Computed values

Task: estimate the PBEsol result for a neutral P vacancy (site 6 of 8) in In2Ga5AlP8 (P3m1) (48-atom cell) (remark: doubtful).
Answer: net μ_spin per cell 0.429 μB and maximum atom-resolved spin moment 0.031 μB

Task: estimate the LDA result for Pb substituting for Mo in scheelite-type CaMoO4 (I41/a) (1 in 8).
Answer: net μ_spin per cell 2.001 μB and maximum atom-resolved spin moment 0.421 μB

Task: estimate the r2SCAN result for a neutral missing vanadium atom in triclinic NiV2F12 (P-1) (supercell of 45 atoms) (remark: doubtful: the run may have ended in a false, metastable or unconverged electronic or spin state).
Answer: net μ_spin per cell 11 μB

Q: What does r2SCAN give for a neutral missing niobium atom in tetragonal NbCrPt6 (P4/mmm) (supercell of 32 atoms) (remark: doubtful)?
A: The net μ_spin per cell is 13.28 μB.

Task: estimate the PBEsol+D3 result for bismuth replacing selenium in trigonal InGa3Te3Se (P3m1) (1 in every 4 substituted) (remark: doubtful).
Answer: net μ_spin per cell 0.421 μB and maximum atom-resolved spin moment 0.023 μB

Task: estimate the r²SCAN+rVV10 result for vanadium replacing aluminum (site 1 of 3) in h-TiAl2 (1 in every 24 substituted) (remark: doubtful).
Answer: net μ_spin per cell 1.199 μB

Q: What does PBEsol give for a neutral missing gallium atom (site 3 of 4) in monoclinic Ga4B3As7 (Cm) (supercell of 42 atoms) (remark: doubtful)?
A: The net μ_spin per cell is 0.491 μB and the maximum atom-resolved spin moment is 0.075 μB.

Task: estimate the optPBE-vdW result for niobium replacing tungsten in monoclinic CaWO4 (C2/c) (1 in every 4 substituted).
Answer: net μ_spin per cell 1 μB and maximum atom-resolved spin moment 0.143 μB